Simulation summary

We ran DFT (PBEsol) on Ag4Bi3Ca4Sb (I4mm) and found that its compression modulus is 49 GPa.
We ran r2SCAN+D3(BJ) on C11H6ClO3P (P-1) (under 4.5 GPa) and found that its unit-cell edge length a is 6.366 angstrom, its lattice constant b is 7.963 angstrom, its c is 9.401 angstrom, its D_calc is 2.076 g/cm³, its average nearest-neighbour interatomic distance is 1.244 angstrom and its minimum distance from O to its nearest neighbors is 1.201 angstrom.
When CdCr2GeO6 (R3) is calculated with hybrid DFT (HSE06), the atomic volume is 10.3 Å3/atom.
We ran DFT (PBEsol) on Hg3SSe5Zn3 (P3m1) and found that its D_calc is 6.765 g/cm³, its average nearest-neighbour interatomic distance is 2.498 angstrom, its unit-cell edge length a is 4.114 angstrom, its c is 20.51 angstrom and its average Zn-site bond length (4 nearest neighbors) is 2.481 angstrom.
We ran DFT (r2SCAN) on LaCo2Ge2 (I4/mmm) and found that its minimum optical phonon frequency ω_min at the Γ point (imaginary modes negative) is 128.5 cm-1.
When Au2PdTa3Zn6 (Cmmm) is calculated with DFT (PBEsol), the minimum optical phonon frequency ω_min at the Γ point (imaginary modes negative) is 48.28 cm-1.
When CrN4Ti4 (I4/m) is calculated with hybrid DFT (HSE06), the net magnetization is 0.24 μ_B/atom.
We ran r2SCAN+D3(BJ) on antimony oxybromide (SbOBr) (P4/nmm) (biaxially strained by +3% in the (001) plane) and found that its hole effective mass (harmonic mean over directions) is 0.782 mₑ, its elastic strain energy is 17.61 meV atom⁻¹ and its mean in-plane stress σ_∥ (positive = tensile) is 4.652 GPa.
We ran MACE-MPA-0 (machine-learned potential) on CrFe3S4 (P-43m) and found that its compression modulus is 43 GPa.
When O6RaSb2 (P-31m) is calculated with r2SCANh, the theoretical energy gap is 4.41 eV.
When ordered TiRhSb0.75As0.25 (P-43m) is calculated with LAK, the enthalpy of formation is -0.87 eV per atom.
We ran SOGGA11-X on Be7HgS6Se2 (P3m1) and found that its strong-absorption onset (α = 10 μm⁻¹) is 6.010 eV, its R at 589 nm is 13.84 %, its refractive index at 589 nm is 2.185, its extinction coefficient κ (λ = 589 nm) is 0.000, its refractive index at 193 nm is 2.719 and its extinction coefficient κ (λ = 193 nm) is 0.226.